DFT results

CoBiAs (#14) was studied in DFT-HSE06, where its calculated energy gap including spin-orbit interaction equals 0.00 eV.